Calculated properties

## bare (110) face of tungsten, reaction Ta(NMe2)5 → Ta(NMe2)4* + NMe2* (Ta(NMe2)5 = pentakis(dimethylamido)tantalum) at a full inhibitor layer of aniline (bound by aniline → C6H6N* + ½ H2; 2.0 per nm²), less one molecule per cell,, 10 Pa gas pressure, 1.48 nm² cell
transition-state theory on rev-vdW-DF2//r2SCAN+rVV10 results
remark: not checked against measurements; a lower path may exist; a product has no bond to the surface, and might desorb; with estimated vibrations
lg(k_rev/s⁻¹), T = 250 °C: 3.3

## bare TiN(100), reaction HfCl4 → HfCl3* + Cl* at a full inhibitor layer of butanethiol (bound by BuSH → C4H9S* + ½ H2; 5.6 per nm²), 1.78 nm² cell, gas at 10 Pa
transition-state theory on r2SCAN+rVV10 results
remark: not checked against measurements; from a constrained structure, not a true saddle; other bonds change too; the inhibitors move aside, over an unknown barrier; the reference layer relaxed to a lower form; the top may be a constrained point on the way into the layer; with estimated vibrations
lg(k_rev/s⁻¹), T = 250 °C: -3.2

## bare (0001) face of ruthenium, reaction MoCl5 → MoCl5* (between the inhibitors) at a full inhibitor layer of butanethiol (bound by BuSH → C4H9S* + ½ H2; 5.7 per nm²), less one molecule per cell,, 10 Pa gas pressure, 1.57 nm² cell
transition-state theory on rev-vdW-DF2//r2SCAN+rVV10 results
remark: not checked against measurements; from a constrained structure, not a true saddle; the inhibitors move aside, over an unknown barrier; the top may be a constrained point on the way into the layer; with estimated vibrations
lg(k_rev/s⁻¹), T = 400 °C: 0.2
base-10 logarithm of the reactive sticking coefficient, 400 °C: 0.0